{"formula": "Ti2CN", "sg": "P4/mmm", "case": "neutral N monovacancy, 32-atom cell", "xc": "DFT (LDA)", "electronic density of states near the Fermi level (within about 0.4 eV) [states/eV per atom]": 0.309}
{"formula": "GeSb2Te4", "sg": "R-3m", "case": "Br-on-Te substitution (next to 3 Sb and 3 Te), 1 in 16", "xc": "DFT-PBEsol", "electronic density of states near the Fermi level (within about 0.4 eV) [states/eV per atom]": 0.451}
{"formula": "Ti3CrN4", "sg": "P4/mmm", "xc": "DFT-PBEsol", "electronic density of states near the Fermi level (within about 0.4 eV) [states/eV per atom]": 0.447, "spin polarization near EF [%]": 9.12, "highest spin magnetic moment among all atomic sites [μ_B]": 2.137}
{"formula": "Hf3NbO8", "sg": "I-42m", "xc": "DFT-PBEsol", "remark": "doubtful", "electronic density of states near the Fermi level (within about 0.4 eV) [states/eV per atom]": 0.339}